DFT results

We ran r2SCAN on Cr4GaB4 [Pmmn] and found that its shear elastic modulus is 178 GPa and its Young's modulus E is 425 GPa.
When monoclinic Hg4(HF)(OH)4F4 [P21] is calculated with r2SCAN+rVV10, the shear elastic modulus is 12 GPa and the Young's modulus E is 31 GPa.
When orthorhombic Nb6GaC4 [Cmcm] is calculated with r2SCAN, the shear elastic modulus is 138 GPa and the Young's modulus E is 346 GPa.
When triclinic CrSn6Ge6Te13 [P1] is calculated with PBEsol, the shear elastic modulus is 26 GPa and the Young's modulus E is 65 GPa.
We ran r2SCAN on Ba3Ag(PF6)8 [F222] and found that its shear elastic modulus is 2 GPa and its Young's modulus E is 5 GPa.
When trigonal CoIr2 [P-3m1] is calculated with r2SCAN, the shear elastic modulus is 178 GPa and the Young's modulus E is 448 GPa.
We ran r2SCAN on monoclinic Bi3Ta4SbO16 [P2/c] and found that its shear elastic modulus is 50 GPa and its Young's modulus E is 130 GPa.
When triclinic Cu2B2O5 [P-1] is calculated with r2SCAN+U+rVV10, the shear elastic modulus is 37 GPa and the Young's modulus E is 99 GPa.
We ran r2SCAN+rVV10 on cubic PtGaSe [P213] and found that its shear elastic modulus is 14 GPa and its Young's modulus E is 39 GPa.
When tetragonal InP3N6 [I-42d] is calculated with r2SCAN, the shear elastic modulus is 80 GPa and the Young's modulus E is 203 GPa.
When tetragonal CdBeTe2 [P-42c] is calculated with r2SCAN+rVV10, the shear elastic modulus is 23 GPa and the Young's modulus E is 60 GPa.
We ran r2SCAN on monoclinic Nd2IrAg [P21/m] and found that its shear elastic modulus is 22 GPa and its Young's modulus E is 59 GPa.
When LiTi2Ta6Nb10C15S6 [P-31m] is calculated with r2SCAN, the shear elastic modulus is 86 GPa and the Young's modulus E is 209 GPa.
When monoclinic Bi2MgTe4 [C2/m] is calculated with r2SCAN+rVV10, the shear elastic modulus is 14 GPa and the Young's modulus E is 37 GPa.
When trigonal Na3ReO5 [P3121] is calculated with r2SCAN, the shear elastic modulus is 24 GPa and the Young's modulus E is 61 GPa.
We ran r2SCAN on monoclinic Li5CuO4 [C2/m] and found that its shear elastic modulus is 48 GPa and its Young's modulus E is 122 GPa.
We ran r2SCAN+rVV10 on monoclinic Cs5As3O10 [C2] and found that its shear elastic modulus is 11 GPa and its Young's modulus E is 30 GPa.
When cubic NiCu6Al8 [Pm-3m] is calculated with r2SCAN, the shear elastic modulus is 65 GPa and the Young's modulus E is 168 GPa.
We ran PBEsol on Sc2CoRu2Si [Cmcm] and found that its shear elastic modulus is 60 GPa and its Young's modulus E is 163 GPa.
When tetragonal Mn4Co5Sb4 [I4/m] is calculated with r2SCAN, the shear elastic modulus is 27 GPa and the Young's modulus E is 70 GPa.
We ran r2SCAN on tetragonal Ta4Ni17Te4 [P4mm] and found that its shear elastic modulus is 55 GPa and its Young's modulus E is 143 GPa.
We ran r2SCAN on cubic MnFeNiSi [F-43m] and found that its shear elastic modulus is 113 GPa and its Young's modulus E is 289 GPa.
When alpha-quartz BeF2 [P3121] is calculated with r2SCAN+rVV10, the shear elastic modulus is 26 GPa and the Young's modulus E is 61 GPa.
We ran r2SCAN on orthorhombic NiZnSb [Pnma] and found that its shear elastic modulus is 42 GPa and its Young's modulus E is 109 GPa.
We ran r2SCAN+rVV10 on orthorhombic In3Al3SiS8 [P222] and found that its shear elastic modulus is 21 GPa and its Young's modulus E is 53 GPa.
We ran r2SCAN on tetragonal Li2MgCdAl2P4 [I-4] and found that its shear elastic modulus is 45 GPa and its Young's modulus E is 111 GPa.
When rhombohedral Na2BaPb2TeSe3 [R3m] is calculated with r2SCAN+rVV10, the shear elastic modulus is 19 GPa and the Young's modulus E is 50 GPa.
We ran r2SCAN on hexagonal Li6MgTe4 [P63mc] and found that its shear elastic modulus is 5 GPa and its Young's modulus E is 14 GPa.
When monoclinic Tl2CuVSe4 [C2] is calculated with r2SCAN+rVV10, the shear elastic modulus is 9 GPa and the Young's modulus E is 25 GPa.
We ran r2SCAN on trigonal Ag2Hg2In [P-3m1] and found that its shear elastic modulus is 5 GPa and its Young's modulus E is 14 GPa.
We ran r2SCAN on orthorhombic Ir8Si [Cmmm] and found that its shear elastic modulus is 177 GPa and its Young's modulus E is 451 GPa.
When orthorhombic MgZnSiO4 [Pnma] is calculated with r2SCAN, the shear elastic modulus is 47 GPa and the Young's modulus E is 127 GPa.